Within HISS, Bi replacing Si in Si2N2O (Cmc2_1) (net spin 0 μB at charge -1 and 1 μB at charge -2) (remark: it has rearranged away from the named sites; one charge is never the lowest (negative U); such values missed their lab check) is found to have an emission bandwidth at 0 K for hole capture by a center of charge -2 of 0.50 eV.
Sn replacing Al in α-Al2O3 (net spin 0 μB at charge +1 and 1 μB at charge 0) was studied in r²SCAN (remark: one charge is never the lowest (negative U); such values missed their lab check), where its emission bandwidth at 0 K for hole capture by a center of charge 0 equals 0.72 eV.
Within HISS, the S-Te pair (S_{Si}–Te_{Si}) in diamond cubic Si (net spin 0 μB at charge +2 and 1 μB at charge +1) (remark: such values missed their lab check) is found to have a spectral width of the emission at T = 0 K (e⁻ capture, initial q = +2) of 0.06 eV and an emission bandwidth at 0 K for hole capture by a center of charge +1 of 0.07 eV.
An O substitutional in diamond (C) (net spin 1 μB at charge +1 and 0 μB at charge 0) was studied in HSE06 (remark: the spin is unsure; may be a broken-symmetry spin state; such values missed their lab check), where its emission bandwidth at 0 K for hole capture by a center of charge 0 equals 0.18 eV.